transition-state theory on ωB97M-V//r2SCAN+rVV10 gives the reaction O-H* + InMe3 → O-InMe2* + CH4 (InMe3 = trimethylindium) at a full inhibitor layer of butanethiol (bound by BuSH + OH* → C4H9S* + H2O; 3.3 per nm²), less one molecule per cell, on amorphous HfO₂ with 6.7×10¹⁴ OH/cm² (1.19 nm² cell, gas at 10 Pa) (remark: not checked against measurements; one patch of a glass that a learned potential made; with estimated vibrations) an Arrhenius parameter Ea for the rate constant from the adsorbed state at 250 °C of 0.97 eV, a log10 of the forward rate constant from the adsorbed state (s⁻¹) at 250 °C of 3.8, a lg(k_rev/s⁻¹), T = 250 °C of -4.6, an Arrhenius desorption energy E_des of the gaseous product, T = 250 °C of 0.08 eV, a base-10 logarithm of the product desorption rate constant in s⁻¹ at 250 °C of 12.1 and a log10 of the reaction probability at 250 °C of -4.4.
transition-state theory on optB88-vdW//r2SCAN+rVV10 predicts that the reaction Ru(EtCp)2 → C14H17Ru* + H* (by C-H scission; Ru(EtCp)2 = bis(ethylcyclopentadienyl)ruthenium) at a full inhibitor layer of ethanol (bound by EtOH + OH* → C2H5O* + H2O; 3.4 per nm²), less one molecule per cell, on amorphous MoO₃ with 4.1 × 10¹⁴ OH/cm² (model of Mo native oxide) (1.46 nm² cell, gas at 10 Pa) (remark: not checked against measurements; from a constrained structure, not a true saddle; its electronic state is in doubt; one patch of a glass that a learned potential made; the adsorbed precursor is ionized, so this holds only at about one per cell; with estimated vibrations) has an Arrhenius parameter Ea for the rate constant from the adsorbed state at 250 °C of 1.40 eV, a log10 of the forward rate constant from the adsorbed state (s⁻¹) at 250 °C of 0.1 and a log10 of the forward rate per site in s⁻¹ at 250 °C, ignoring the reverse reaction of -2.3.
optB88-vdW//r2SCAN+rVV10 gives the reaction C5H14NSi* → CH3* + C4H11NSi* at a full inhibitor layer of (dimethylamino)trimethylsilane (bound by SiMe3(NMe2) → SiC5H14N* + H*; 2.7 per nm²) on pristine Si–Co–Si trilayer-terminated CoSi₂(111) (1.10 nm² cell) (remark: r2SCAN+rVV10 missed its lab check on layers' densities and losses) an Ea of 2.62 eV.
optB88-vdW//r2SCAN+rVV10 gives a full inhibitor layer of butanethiol (bound by BuSH → C4H9S* + ½ H2) on clean tungsten (110) surface (1.48 nm² cell, 6.1 molecules per nm²) (remark: r2SCAN+rVV10 missed its lab check on layers' densities and losses) a mean ΔE_rxn per molecule of -2.44 eV.
transition-state theory on ωB97M-V//r2SCAN+rVV10 gives the reaction O-H* + RuCpEt(CO)2 → O-Ru(C5H5)(CO)2* + C2H6 (RuCpEt(CO)2 = dicarbonyl(cyclopentadienyl)(ethyl)ruthenium) at a full inhibitor layer of bis(dimethylamino)dimethylsilane (bound by SiMe2(NMe2)2 + H* → SiC4H12N* + C2H7N; 2.1 per nm²) on amorphous SiO₂ with 4.1×10¹⁴ OH/cm² (1.45 nm² cell, gas at 10 Pa) (remark: not checked against measurements; a structure isn't fully relaxed; from a constrained structure, not a true saddle; one patch of a glass that a learned potential made; the slab has a lower form; with estimated vibrations) a log10 of the forward rate constant from the adsorbed state (s⁻¹) at 250 °C of -21.5.
optB88-vdW//r2SCAN+rVV10 predicts that the reaction [C6H6N]* + MoO2Cl2 → Cl* + [C6H6N]MoO2Cl at a full inhibitor layer of aniline (bound by aniline → C6H6N* + ½ H2; 4.3 per nm²) on bare NiAl(110) surface (0.92 nm² cell) (remark: not checked against measurements) has a ΔEr for forming the adsorbed products from the non-interacting reactants of -1.26 eV and a reaction energy including product desorption, relative to the separated reactants of 0.15 eV.
optB88-vdW//r2SCAN+rVV10 gives the reaction Ru(tmm)(CO)3 → Ru(tmm)(CO)2* + CO* (Ru(tmm)(CO)3 = tricarbonyl(trimethylenemethane)ruthenium) at a full inhibitor layer of 1,3-dimethylimidazol-2-ylidene (bound by IMe → C5H7N2* + ½ H2; 3.4 per nm²) on bare TiN(100) (1.78 nm² cell) (remark: not checked against measurements; an unconfirmed saddle; its electronic state is in doubt) a transition-state level, with the zero of energy at the separated reactants of 0.26 eV, a reaction barrier from the adsorbed state of 1.13 eV and a ΔETS, inhibited minus uninhibited surface, each at its best site of 0.83 eV.
rev-vdW-DF2//r2SCAN+rVV10 predicts that the reaction Ru(chd)(CO)3 → Ru(CO)3* + chd* (Ru(chd)(CO)3 = tricarbonyl(1,3-cyclohexadiene)ruthenium) on disordered RuO₂ layer on Ru(0001), with 3.8 OH per nm² (a model of ruthenium's native oxide) (1.57 nm² cell) (remark: not checked against measurements; its electronic state is in doubt; one patch of a glass that a learned potential made) has a ΔEr for forming the adsorbed products from the non-interacting reactants of -0.48 eV.
transition-state theory on r2SCAN+rVV10 (no better than guessing on published processes) gives the initial uptake of dimethylbis(methylcyclopentadienyl)hafnium with no inhibitor on RuO₂/Ru(0001) with a disordered oxide layer carrying 3.8 OH per nm² (model native Ru oxide) vs a-SiO₂ (4.1 OH nm⁻²) (precursor at 10 Pa) (remark: this method missed its lab check on sticking probabilities; first steps on ideal surfaces, not a film's selectivity; one patch of a glass that a learned potential made; the slab has a lower form; this approach missed its lab check on selectivity; uptake on oxidised Ru may be too high) a log10(rate on oxidised Ru / rate on SiO₂) at 150 °C of 0.7, a log10(rate on oxidised Ru / rate on SiO₂) at 250 °C of 1.7 and a log10(rate on oxidised Ru / rate on SiO₂) at 350 °C of 2.4.
r2SCAN+rVV10 gives H2O adsorbed on a full inhibitor layer of butanethiol (bound by BuSH + OH* → C4H9S* + H2O; 5.7 per nm²) on wurtzite CoO(0001) with 5.7 bridging OH per nm² (a model of native cobalt oxide) (1.40 nm² cell) (remark: includes a rearrangement of the surface) a shift in the slab cell's dipole moment caused by adsorption (positive end towards vacuum counted as positive) of 0.05 e Å, a ZPE correction to E_ads of 0.09 eV and a harmonic ΔS of adsorption at 250 °C and 1 bar of -155 J/(mol K).
transition-state theory on rev-vdW-DF2//r2SCAN+rVV10 gives the reaction [C4H9S]* + Hf(NMe2)4 → NMe2* + [C4H9S]Hf(NMe2)3 (Hf(NMe2)4 = tetrakis(dimethylamido)hafnium) at a full inhibitor layer of butanethiol (bound by BuSH + NH2* → C4H9S* + NH3; 3.4 per nm²) on Si(100)(2×1) saturated with one NH₂/H pair per dimer (all NH₂ on one side of the row) (1.18 nm² cell, gas at 10 Pa) (remark: not checked against measurements; with estimated vibrations) an Arrhenius parameter Ea for the rate constant from the adsorbed state at 250 °C of 2.27 eV, a log10 of the forward rate constant from the adsorbed state (s⁻¹) at 250 °C of -12.0, a lg(k_rev/s⁻¹), T = 250 °C of -11.5 and a log10 of the reaction probability at 250 °C of -26.4.
r2SCAN+rVV10 predicts that the reaction CoCp(CO)2 → Co(CO)2* + C5H5* (CoCp(CO)2 = dicarbonyl(cyclopentadienyl)cobalt) at a full inhibitor layer of aniline (bound by aniline → C6H6N* + ½ H2; 5.4 per nm²) on clean copper (111) surface (1.48 nm² cell) (remark: not checked against measurements; a surface atom is drawn up, over an unknown barrier; from a constrained structure, not a true saddle; its electronic state is in doubt) has a transition-state level, with the zero of energy at the separated reactants of 2.90 eV, a reaction barrier from the adsorbed state of 3.32 eV and a ΔETS, inhibited minus uninhibited surface, each at its best site of 3.64 eV.
transition-state theory on optB88-vdW//r2SCAN+rVV10 predicts that the reaction Ru(tmm)(CO)3 → C7H5O3Ru* + H* (by C-H scission; Ru(tmm)(CO)3 = tricarbonyl(trimethylenemethane)ruthenium) at a full inhibitor layer of butanal (bound by butanal → C4H7O* + ½ H2; 5.4 per nm²) on clean platinum (111) surface (1.67 nm² cell, gas at 10 Pa) (remark: not checked against measurements; a higher saddle may lie on the way; an unconfirmed saddle; assumes that the H is carried off; the inhibitors move aside, over an unknown barrier; the reference layer relaxed to a lower form; with estimated vibrations) has a lg(r_net / s⁻¹) per site, competing pathways excluded, T = 150 °C of -37.1, a lg(r_net / s⁻¹) per site, competing pathways excluded, T = 250 °C of -30.4 and a lg(r_net / s⁻¹) per site, competing pathways excluded, T = 350 °C of -25.8.
transition-state theory on HSE06-D3(BJ)//r2SCAN+rVV10 gives the reaction MoCl5 → MoCl4* + Cl* at a full inhibitor layer of (dimethylamino)trimethylsilane (bound by SiMe3(NMe2) + H* → SiC3H9* + C2H7N; 3.9 per nm²), less one molecule per cell, on amorphous Ta₂O₅ with 4.7×10¹⁴ OH/cm² (1.27 nm² cell, gas at 10 Pa) (remark: not checked against measurements; a higher saddle may lie on the way; a product has no bond to the surface, and might desorb; an unconfirmed saddle; one patch of a glass that a learned potential made; the slab has a lower form; with estimated vibrations) a lg(k_rev/s⁻¹), T = 400 °C of 3.2.
rev-vdW-DF2//r2SCAN+rVV10 gives the reaction Ru(cymene)(chd) → C16H21Ru* + H* (by C-H scission; Ru(cymene)(chd) = (1,3-cyclohexadiene)(p-cymene)ruthenium) on clean molybdenum (110) surface (1.12 nm² cell) (remark: r2SCAN+rVV10 missed its lab check on barriers; crowded by its periodic images) a transition-state level, with the zero of energy at the separated reactants of -3.16 eV.
optB88-vdW//r2SCAN+rVV10 predicts that the reaction Ru(PhEt)* + H2 → RuH(PhEt·H)* on amorphous Si3N4 with 4.3 NH2 and 4.3 NH per nm², carrying the product of Ru(PhEt)(Et-chd) → Ru(PhEt)* + Et-chd (1.16 nm² cell) (remark: not checked against measurements; its edge-sharing tetrahedra may be unusually reactive; one patch of a glass that a learned potential made; the path runs on past a lower product; the precursor's own reaction is doubtful; the reference surface relaxed to a lower form; the slab has a lower form; the surface rearranged as it relaxed) has a ΔEr for forming the adsorbed products from the non-interacting reactants of -0.91 eV.